First-principles data

At the ωB97M-V//ωB97X-D3(BJ) level, the gas-phase electron-impact dissociative ionization e + Ir(CO)(PF$_{3}$) → Ir(CO)⁺ + PF$_{3}$ + 2e (remark: not checked against measurements) shows a thermochemical threshold at 0 K of 10.25 eV.
At the B2GP-PLYP-D3(BJ)//ωB97X-D3(BJ) level, F⁻ production by DEA to gas-phase TaF$_{5}$(C$_{2}$H$_{4}$) with TaF$_{4}$(C$_{2}$H$_{4}$) as the neutral fragment (remark: not checked against measurements) shows a thermochemical threshold at 0 K of 2.37 eV.
According to ωB97M-V//ωB97X-D3(BJ), the gas-phase dissociative electron attachment e⁻ + ScH(NHMe)2 → Sc(NHMe)2⁻ + H (remark: not checked against measurements) has a thermochemical threshold at 0 K of 2.60 eV.
At the ωB97M-V//ωB97X-D3(BJ) level, the gas-phase dissociative ionization e⁻ + PhNMe2 → C7H8N (SMILES C[N]c1ccccc1) + CH3⁺ + 2 e⁻ (parent molecule: N,N-dimethylaniline) shows a thermochemical threshold at 0 K of 12.72 eV.